When an Al_Si-Ga_Si pair in diamond cubic Si (Fd-3m) (N↑ − N↓ equivalent to 1 μB at q = -1 and 0 μB at q = -2) is calculated with HISS (remark: the pair isn't bound at some charges), the mass-weighted structural difference ΔQ = (Σ m_i ΔR_i²)^½ between charge states -1 and -2 is 1.65 amu^½ Å and the largest single-atom relaxation between charge states -1 and -2 is 0.14 Å. We ran DD-r²SCAN on a Ti_Hf-Liᵢ pair in monoclinic HfO₂ (N↑ − N↓ equivalent to 1 μB at q = +2 and 0 μB at q = +1) (remark: the same atoms are lower as another defect) and found that its mass-weighted structural difference ΔQ = (Σ m_i ΔR_i²)^½ between charge states +2 and +1 is 3.12 amu^½ Å and its largest single-atom relaxation between charge states +2 and +1 is 0.18 Å. When a B_Si-Ge_Si pair in α-quartz O₂Si (P3₂21) (total magnetization (μB): 1 for q = -2, 0 for q = -3, metastable minimum for q = -2) is calculated with HISS (remark: it has rearranged away from the named sites; one charge is never the lowest (negative U); the pair isn't bound at some charges; an unsure charge correction), the mass-weighted structural difference ΔQ = (Σ m_i ΔR_i²)^½ between charge states -2 and -3 is 2.74 amu^½ Å and the largest single-atom relaxation between charge states -2 and -3 is 0.27 Å. We ran DD-r²SCAN on a S_O-Vac_Ga pair in monoclinic Ga₂O₃ (on an Ga site with 4 O neighbours (mean 1.84 Å) and an O site with 4 Ga neighbours (mean 2.01 Å), total moment 1 μB at q = +2 and 0 μB at q = +1, metastable geometry at q = +2 and +1) (remark: it has rearranged away from the named sites; one charge is never the lowest (negative U); the same atoms are lower as another defect) and found that its mass-weighted structural difference ΔQ = (Σ m_i ΔR_i²)^½ between charge states +2 and +1 is 2.86 amu^½ Å and its largest single-atom relaxation between charge states +2 and +1 is 0.19 Å.